DFT results

Formula	Method	Remark	Result
BaAg₅(11-21) deposited on ZrC(100)	r2SCAN+rVV10	-	work of separation 1.64 J/m²; shortest distance across 2.19 Å; contact potential -0.66 eV
SnO(001) deposited on Cu₂ZnGeS₄(001)	r2SCAN+rVV10	-	work of separation 0.67 J/m²; shortest distance across 2.64 Å; interface dipole -0.79 eV
AuZn(110) deposited on Zr(10-11)	r2SCAN+rVV10	-	work of separation 3.24 J/m²; shortest distance across 2.80 Å; contact potential 1.10 eV
Be(0001) on TiO2-ended SrTiO3(001) (cubic perovskite structure)	r2SCAN+rVV10	this method failed its lab check	work of separation 1.10 J/m²; work of adhesion (at most twice the metal's surface energy) 1.10 J/m²; contact angle 117 degrees
Cu(100) deposited on Y₂O₃(110)	r2SCAN+rVV10	this method failed a lab check: work of separation	work of separation 1.21 J/m²
TiSi₂(021) (Cmcm) deposited on Si(110)	r2SCAN+rVV10	this method failed a lab check: work of separation	work of separation 2.23 J/m²
ferroelectric orthorhombic ZrO₂(100) deposited on BaSnF₆(10-10)	r2SCAN+rVV10	-	work of separation 1.19 J/m²; shortest distance across 2.04 Å; interface dipole 0.60 eV
P6/mmm LaGa2(0001) on Im-3m W(110)	r2SCAN+rVV10	-	work of separation 3.72 J/m²; shortest distance across 2.64 Å; contact potential -0.74 eV
P-3m1 HfSe2(0001) on R3m MoS2(0001)	r2SCAN+rVV10	-	work of separation 0.30 J/m²; shortest distance across 3.45 Å; interface dipole 0.00 eV
Pd(111) on ScB2(10−11) (aluminium diboride structure)	r2SCAN+rVV10	this method failed its lab check	work of separation 3.97 J/m²; work of adhesion (at most twice the metal's surface energy) 3.78 J/m²; contact angle 0 degrees
Cu₃Au(111)/rutile-structured RuO₂(101) interface	r2SCAN+rVV10	-	work of separation 1.93 J/m²; work of adhesion (at most twice the metal's surface energy) 1.93 J/m²; contact angle 79 degrees; spacing 1.89 Å
orthorhombic BaTiO₃(100) deposited on CaSe(100)	r2SCAN+rVV10	-	work of separation 1.51 J/m²; shortest distance across 2.56 Å; interface dipole -0.22 eV
Hf₅Te₄(110) deposited on HfB₂(10-11)	r2SCAN+rVV10	-	work of separation 1.75 J/m²; shortest distance across 2.37 Å; contact potential -0.88 eV
I4/mmm Ca4Sb2O(001) on I4/mmm SnF4(001)	r2SCAN+rVV10	-	work of separation 0.77 J/m²; shortest distance across 2.19 Å; interface dipole -2.90 eV
NbIr(101) deposited on Ta₃N₅(110)	r2SCAN+rVV10	this method failed a lab check: work of separation	work of separation 2.98 J/m²
FeP₂(001) deposited on AgCoO₂(0001)	r2SCAN+rVV10	-	work of separation 2.28 J/m²; shortest distance across 2.43 Å; interface dipole 0.92 eV